crystal, system, theory, remark, result
"free-standing ZrO2 slab (parent phase: tetragonal P42/nmc, orientation: (110), cation layers: 4)", "indexed on a 3.6 × 3.6 × 5.2 Å cell, with 2 H2O taken up on each face per 26 Å² cell", LDA on r2SCAN+rVV10 geometries, the same calculation in r2SCAN+rVV10 missed its lab check; the bare film was held to its symmetry, ΔE per adsorbed H2O with respect to the clean film (negative when adsorption is favored) -2.458 eV
free-standing (011) slab of polar orthorhombic (Pca21) HfO2 with 8 cation layers, "polar axis c, with 1 HF taken up on each face per 37 Å² cell", one-shot HSE06 on r2SCAN+rVV10 orbitals and geometries, "not checked against measurements; includes the effect of the field from its faces' net charge; it may have no barrier to the lower form; rough, as the bare film leaves this phase; only metastable", ΔE per adsorbed HF with respect to the clean film (negative when adsorption is favored) -1.537 eV